Calculations on Mn at the Σ13 (31-40)[0001] symmetric tilt grain boundary in hcp Ru (most stable site, one solute atom per 0.83 nm²) with r2SCAN yield a r_min(Mn–Ru) measured from the solute of 2.65 Å, a net atomic charge of the Mn solute (Bader) of 0.79 e, a Hirshfeld-partitioned magnetic moment of solute Mn of 3.79 μB and a Voronoi atomic volume of segregated Mn of 16.2 Å3.
Calculations on a Fᵢ-Nb_Zr pair in monoclinic ZrO₂ (charge -1, spin 1/2, about C1 symmetry, nucleus: Zr with 7 O at 2.04 to 2.30 Å, 3.8 Å from the atom with the most spin) with DD-PBE0 on HSE06 geometries (remark: hardly checked against measurements for such a metal; the isotropic part lacks core polarization) yield a ⁹¹Zr anisotropic hyperfine coupling constant b (A∥ = a + 2b) of -0.96 MHz.
Calculations on an S vacancy with added O near the interface of amorphous HfO₂ on monolayer MoS₂ (1.5 Å into the monolayer MoS2 from interface 1) with HSE06+D3(BJ) (remark: one site in one model) yield a net magnetic moment (spin only) in charge state 0 of 0.00 μB, a nearest-neighbor distance of the O atom, to Mo, charge state 0 of 2.046 Å and an IAO partial charge on O (charge state 0) of -0.67 e.
With HSE06, we obtain for a Sn_Hf-N_O pair in monoclinic HfO₂ (charge 0, spin 1/2, on the O site with 3 Hf at a mean 2.08 Å, about C1 symmetry, nucleus: O with 3 Hf at 2.03 to 2.14 Å, 2.87 Å from the atom with the most spin) (remark: this charge is never the stable one) a principal component of A(¹⁷O) with the smallest absolute value of -2.42 MHz, a principal component of A(¹⁷O) with the second-largest magnitude of -2.67 MHz, a ¹⁷O HFC principal value Aii (greatest in magnitude) of -15.8 MHz and a core contribution to the ¹⁷O Fermi contact term of 3.52 MHz.
With HSE06, we obtain for a Zn_Si-Se_Si pair in Si (charge +1, spin 1/2, about Cs symmetry, nucleus: Si with 4 Si at 2.36 to 2.37 Å, 3.82 Å from the atom with the most spin, mean of 2 alike) (remark: probably depends on the cell's size) a ∫(ρ↑ − ρ↓) dV over the atom's Voronoi cell of 0.030 electrons, an atomic s spin population ρs (PAW sphere) of 0.001 electrons, a Np↑ − Np↓ in the atom's PAW sphere of 0.013 electrons and a d-orbital spin population in the atom's PAW sphere of 0.001 electrons.
Calculations on Sc on Nb's site in Nb (Im-3m) with PBEsol (remark: a doubtful electronic state; this method missed its lab check) yield a principal value of the isotropic elastic dipole tensor, P (positive = expansive) of 3.9 eV.
Calculations on an In atom (bonded to 5 O; 2.98 Å from the defect) at an O vacancy holding two H (charge 0; as two H on metals; the missing O was bonded to 2 In and 1 Ga; nearest metals In at 1.8 Å, In at 2.1 Å, Ga at 2.9 Å, In at 3.2 Å and In at 3.5 Å) in amorphous In-Ga-Zn oxide (In:Ga:Zn = 10:1:1) with r2SCAN (remark: such values missed their lab check, which had only other elements; a learned potential made the glass) yield a ¹¹⁵In quadrupolar coupling constant C_Q of 235 MHz and a η (EFG) of 0.70.
Calculations on the reaction GeCl2(g) + Cl* → GeCl3* (insertion in a surface bond) at a surface Ge atom on chlorine-covered germanium (001) 2×1 surface (2.56 nm² cell) with rev-vdW-DF2//r2SCAN+rVV10 (remark: not checked against measurements) yield a precursor-state adsorption energy before reaction (negative = bound) of -0.29 eV and a reaction energy relative to the separated reactants of -0.48 eV.
Calculations on vacancy-mediated vanadium diffusion in Ti₂AlN (titanium aluminum nitride) (P6₃/mmc) (on Al's site, paired with a vacancy of Al) with PBEsol on r2SCAN geometries yield a μ(V) at the transition state of 0.56 μB.
Calculations on a Hf atom (bonded to 6 O at 2.04 to 2.31 Å; 2.0 Å from the defect's centre; 3.9 Å into the monoclinic HfO2 from the interface) at an O vacancy (charge -2; 2.5 Å into the monoclinic HfO2 from the interface) in a stack of monoclinic HfO2(001) on amorphous SiO2 with PBEsol ΔSCF on HSE06 geometries (remark: atoms' shifts narrowly missed their lab check; one small model of the interface; the frozen core made Hf's shifts 21% too large in test molecules) yield a Hf 4f binding energy shift with respect to the average peak position within the monoclinic HfO₂ without the defect of -2.00 eV, an initial-state contribution to the Hf 4f core-level shift relative to the average line inside defect-free monoclinic HfO₂ of -1.34 eV and a final-state binding-energy shift ΔE_final of Hf 4f w.r.t. the interior average of pristine monoclinic-phase HfO₂ of -0.66 eV.
Calculations on gaseous BiPh2 (name: diphenylbismuth) with G0W0@ωB97X-D3(BJ)//ωB97X-D3(BJ) (remark: not checked against measurements) yield an ionisation energy of occupied level 7, counted from the highest, degenerate levels grouped of 12.1 eV, an ionisation energy of occupied level 8, counted from the highest, degenerate levels grouped of 12.5 eV, an ionisation energy of occupied level 9, counted from the highest, degenerate levels grouped of 12.7 eV, an ionisation energy of occupied level 10, counted from the highest, degenerate levels grouped of 12.8 eV, an ionisation energy of occupied level 11, counted from the highest, degenerate levels grouped of 13.3 eV and an ionisation energy of occupied level 12, counted from the highest, degenerate levels grouped of 14.3 eV.
Calculations on a shorted MIM capacitor with a wurtzite Al₀.₆₇Sc₀.₃₃N(0001) dielectric and Mo(110) electrodes (8 cation planes thick, ordered alloy with zigzag chains of the rarer cation, bcc Mo strained to fit the film, abrupt single-domain model, with Nb in place of the metal of the electrode's first plane at its top interface, at the bottom electrode) with PBEsol on r2SCAN+rVV10 geometries (remark: the same calculation in r2SCAN+rVV10 missed its lab check; includes any change in the interface's bonding) yield a switching-induced shift of the electron injection barrier (P away from minus toward the electrode) of -0.38 eV.
Calculations on the reaction AlH(CH₃)₂* → AlH(CH₃)* + CH₃* on Al/Co-terminated CoAl(110) precovered with 6.6 CH₃ per nm² (0.91 nm² cell) with harmonic transition-state theory on rev-vdW-DF2 (remark: this method missed its lab check on clean surfaces' barriers; the saddle has no imaginary mode on a rigid slab; the layer rearranges into a higher form than its reference, and a lower one may exist) yield a log10 of the reactive sticking coefficient at 300 °C, neglecting site blocking by the layer of -1.3.
With PBEsol, we obtain for fcc Cu Σ5(310)[001] STGB (Mo on a host site at the boundary) (one Mo atom per 0.20 nm² of boundary, pulled along its normal at 0 K with the lateral lattice held, 40-site bicrystal 3.6 Å across at its narrowest with boundaries 12 Å apart) (remark: not checked against measurements; usually a few % past an instability) a peak normal stress σ_max in an ab initio tensile test of 23.4 GPa.
With r2SCAN+rVV10, we obtain for a shorted MIM capacitor with a wurtzite AlN(0001) dielectric and Pt(111) electrodes (8 cation planes thick, fcc Pt strained to fit the film, abrupt single-domain model, with 1 N removed and 1 O added for each outermost cation at its top interface, polarized away from the top interface, at the interface that the polarization points away from) (remark: not checked against measurements; an electrode reconstructed) an area-normalised count of contacts from film aluminum to electrode platinum of 4.0 per nm², a minimum Al(film)–Pt(electrode) interatomic distance d_min of 2.64 Å and a mean interfacial bond length between film Al and electrode Pt of 2.64 Å.
Calculations on a Ge atom (bonded to 1 B at 2.08 Å, 2 Si at 2.38 to 2.40 Å and 1 Ge at 2.43 Å; bonded to the added B; 1.7 Å into the Si0.75Ge0.25 from the Si0.75Ge0.25/SiO2 interface at the channel's lower face) at a Si dangling bond (backed by two Ge and one O) with B in place of the Si (charge 0; 0.9 Å into the Si0.75Ge0.25 from the Si0.75Ge0.25/SiO2 interface at the channel's lower face) in a stack of HfO₂/SiO₂/strained-Si₀.₇₅Ge₀.₂₅(001) stack (Si in-plane lattice parameter) with PBEsol ΔSCF on HSE06 geometries (remark: atoms' shifts narrowly missed their lab check; one small model of the interface; the alloy is an ordered stand-in) yield a Ge 2p core-level shift relative to the mean binding energy inside defect-free Si₀.₇₅Ge₀.₂₅ of -0.11 eV, a germanium 2p chemical shift excluding final-state screening, referred to the average photoemission line inside the Si₀.₇₅Ge₀.₂₅ without the defect of -0.19 eV and a core-hole relaxation part of the Ge 2p chemical shift with respect to the mean line inside the defect-free Si₀.₇₅Ge₀.₂₅ of 0.08 eV.
Calculations on interstitial vanadium diffusion in W₂C (tungsten carbide) (P-31m) with PBEsol on r2SCAN geometries (remark: not checked against measurements) yield an in-plane migration barrier, (001) plane of 1.26 eV, a migration barrier in all three dimensions of 2.20 eV and a formation energy of the highest transition state for V migration, referenced to bulk V of 5.16 eV.
Calculations on an O atom (neighbours Ga at 1.85 Å (which has 4 O), Ga at 1.85 Å (4 O), Ga at 1.89 Å (5 O)) in non-crystalline Ga-Zn oxide of metal composition Ga:Zn = 5:1 (defect-free, quenched sample 8, 1 eV broadening, energy scale calibrated to ZnO's measured peak) with r2SCAN with half a core hole (remark: not checked against measurements; a learned potential made the glass) yield an O K-edge absorption cross section at the 1st of 3 peaks of 1.15 Mb, a maximum cross-section σ_max of O K-edge absorption peak 2 of 3 of 1.32 Mb and an oxygen K-edge X-ray absorption cross section at peak 3 of 3 of 0.64 Mb.
Calculations on a V_Sb center in GaSb (gallium antimonide) (net spin 1 μB at charge 0 and 0 μB at charge -1) with HISS (remark: one charge is never the lowest (negative U); the same atoms are lower as another defect; one vibration describes it poorly; from an extrapolated curve; such barriers missed their lab check, and real ones can be far lower) yield an activation barrier for capture of an electron at charge 0, Marcus model of 0.00 eV, a height of the crossing point above the initial-state minimum in the configuration coordinate diagram, hole capture at q = -1 of 0.00 eV and a hole capture barrier from Marcus theory (initial charge state -1) of 0.00 eV.
Calculations on vacancy-mediated Fe diffusion in Re (P6₃/mmc) (on Re's site, paired with a vacancy of Re) with r2SCAN yield a q_Bader(Fe) at the transition state of 0.19 e, a μ(Fe) at the transition state of 2.21 μB, a saddle-point relaxation volume of -6.4 Å3 and a shortest Fe-Re interatomic distance at the saddle point of 2.51 Å.
Calculations on the aqueous-phase attack of the HF₂⁻ ion that cleaves the Si–N bond of SiF₃-N(SiH₃)₂ (a cluster representing silicon nitride) (no further explicit waters, etchant at 1 mol/L, associative path) with DLPNO-CCSD(T)/CBS//B3LYP-D4 plus ωB97M-V/SMD solvation (remark: this method missed its lab check; the change with temperature is unreliable; with so few waters the barrier may be far off; ωB97M-V's Si-N barriers are far below those from measured etch rates) yield a log10 of the per-bond transition state theory rate in s⁻¹ at 80 °C in 1 M etchant of 3.8.
With ωB97X-D3(BJ), we obtain for gaseous IrH(CH3O)Cl3 a molecular dipole moment of 3.41 D.
Calculations on Be on In's site in bixbyite In2O3 (Ia-3) (charge +1, spin 1, on the In site with 6 O at a mean 2.19 Å, about C1 symmetry, nucleus: In with 6 O at 2.14 to 2.32 Å, 2.24 Å from the atom with the most spin) with PBEsol on HSE06 geometries (remark: a lower, rearranged state exists; the sign means little, as η is near 1) yield a CQ(¹¹⁵In) of 174 MHz.
Calculations on In/Y co-doped rocksalt AlN with 16.7% In and 16.7% Y on the cation sites (stress-free, one quasi-random Al32In8Y8N48 cell) with r2SCAN (remark: the same calculation in r2SCAN+rVV10 missed its lab check) yield an energy difference from the wurtzite phase, E − E_wurtzite of 418.6 meV per formula unit.
With r2SCAN on HSE06 geometries, we obtain for an Ir_Al center in AlN (aluminum nitride) (charge -2, spin 1, about C3v symmetry, nucleus: Al with 4 N at 1.87 to 1.90 Å, 5.16 Å from the atom with the most spin, mean of 6 alike) a ²⁷Al quadrupolar coupling constant of 2.21 MHz and a ∫(ρ↑ − ρ↓) dV over the atom's Voronoi cell of 0.002 electrons.
With HSE06, we obtain for a Ga atom (bonded to 2 N at 1.95 to 1.99 Å and 1 O at 2.22 Å; bonded to the added O; 0.6 Å into the GaN from the interface at the Ga face (0001) of GaN) at an N vacancy with added O (charge 0; spin moment 1 μB; 1.4 Å into the GaN from the interface at the Ga face (0001) of GaN) in a stack of GaN with SiO₂ films on its polar faces (remark: one small model of the interface) a net charge on Ga from ground-state IAO population analysis of 0.70 e.
Calculations on Mn(C₂O₄)₂(H₂O)₂²⁻ (aq) (distorted octahedral, sextet, ligand bound by 4 carboxyl O; ligand, in any protonation state: oxalate) with ωB97M-V/SMD//B3LYP-D4 with no outer waters yield a HOMO energy level (E_HOMO) of -8.371 eV, a lowest virtual orbital energy εL (possibly a diffuse state) of 0.743 eV, a continuum solvation energy of -894.3 kJ/mol and an electric dipole moment with respect to the center of mass of 20.68 D.
With PBEsol, we obtain for polar o-HfO₂ with 6.25% of the cations replaced by Er and 1.56% of the O sites left vacant as compensation ((111) film at +2% biaxial strain, one quasi-random Hf30Er2O63 cell, uniform polarization reversal through the tetragonal structure) (remark: not checked against measurements; the tetragonal structure is distorted) a transition-state energy for polarization switching, relative to the initial polar state of 42.9 meV per formula unit, an E_reversed − E_initial (dopants fixed in place) of 11.2 meV per formula unit and a ½ΔP on switching, c-axis component of 44.6 μC/cm².
Calculations on the gas-phase dissociative electron attachment e⁻ + Ni(OH)(iPr-amd) → Ni(iPr-amd)⁻ (rearranged) + OH (iPr-amd: N,N'-diisopropylacetamidinato) with PBE0-D3(BJ)//ωB97X-D3(BJ) (remark: not checked against measurements; lacks the spin-orbit correction) yield a thermochemical threshold at 0 K of 3.41 eV.
With a mean-field microkinetic model on r2SCAN+rVV10//rev-vdW-DF2 (worse than guessing on published processes), we obtain for thermal ALD of Ni2Al3 on Al-terminated Ni2Al3(10-11) from NiCl2, then Al(N(CH3)2)3, then H2 (doses: 10 Pa for 2 s then 100 Pa for 10 s then 100 Pa for 10 s, with 5 s purges) (remark: this model missed its lab check; growth may be false or begin too cold, as the functionals may put it too far downhill; growth from the precursor alone may be false; self-limited growth, off the film's composition, with solid C favoured) a net Al loading per cycle at T = 200 °C of 0.00 atoms/nm², a net Ni loading per cycle at T = 200 °C of 0.85 atoms/nm², a net Al loading per cycle at T = 300 °C of 0.068 atoms/nm², a net Ni loading per cycle at T = 300 °C of 2.4 atoms/nm², a net Al loading per cycle at T = 400 °C of 1.6 atoms/nm² and a net Ni loading per cycle at T = 400 °C of 5.5 atoms/nm².
With rev-vdW-DF2, we obtain for the elementary step Si(CH₃)₃(OC(CH₃)(CHC(CH₃)(O)))* → Si(CH₃)₃* + acac* over Ni(111) (acac: acetylacetonate) a stretched O-Si bond length in the TS geometry (bond breaking) of 2.04 Å, an absolute value of the transition-state imaginary frequency, frozen slab of 158 cm^-1, a net Bader charge on the adsorbate in the activated complex of -0.67 e and an E_ZPE(TS) − E_ZPE(IS) of -0.04 eV.
With r2SCAN+rVV10//rev-vdW-DF2, we obtain for the reaction SiH2Cl2* → SiHCl2* + H* on Si-terminated NbSi2(10-12) precovered with 7.8 CH3 per nm² (1.53 nm² cell) (remark: not checked against measurements; the surface itself rearranges; it may split as it lands; may include a further rebuilding of the surface) a reaction energy for separately adsorbed reactants and products of -0.38 eV.